r2SCAN with a full core hole gives an O atom (neighbours Zn at 2.06 Å (which has 4 O), In at 2.12 Å (5 O), In at 2.16 Å (5 O), In at 2.52 Å (6 O); 1.9 Å from the defect) at an O vacancy (charge +2; the missing O was bonded to 3 In; nearest metals In at 1.9 Å, In at 2.2 Å, In at 2.5 Å, In at 3.0 Å and In at 3.2 Å) in amorphous In-Zn-O with In:Zn = 2:1 (smeared by 1 eV, energy axis anchored to the peak position measured for ZnO) (remark: such values missed their lab check; a learned potential made the glass) an energy position of peak 5 of 5 in the O K-edge X-ray absorption near-edge structure of 546.2 eV. LAK with a full core hole on r2SCAN geometries gives an O atom (neighbours Ga at 1.86 Å (which has 4 O), Ga at 1.95 Å (5 O), In at 2.13 Å (6 O)) in amorphous In-Ga oxide (In:Ga = 1:2) (defect-free, quenched sample 3, 1 eV broadening, energy scale calibrated to ZnO's measured peak) (remark: such values missed their lab check; a learned potential made the glass) an energy position of peak 5 of 5 in the O K-edge X-ray absorption near-edge structure of 546.5 eV.